Formula, Space group, System, Functional, Remark, Result
Ru, P6₃/mmc, cobalt on the ruthenium sublattice at the γus configuration for (0001) slip by 1/3[1-100], RPBE on r2SCAN geometries, not checked against measurements; the reference site may not be converged; this method finds another magnetic state, "segregation energy (on the site nearest the fault plane, negative if bound) -0.156 eV"
C1 Si1, P6₃mc, "substitutional V on the Si site at the (5,3) triple Shockley stacking fault on the (0001) plane, 4H polytype, Zhdanov numbers counted towards the Si face, charge +1", HSE06 on r2SCAN geometries (VASP), not checked against measurements; uncertain by about 0.01 eV from the potential step across the fault, "segregation energy (on the site nearest the fault plane, negative if bound, from the bulk's cubic site, from the side of the polar fault on which the guest's energy is lower) 0.135 eV; segregation energy (on the lowest site near the fault, negative if bound, from the bulk's cubic site, from the side of the polar fault on which the guest's energy is lower) 0.071 eV"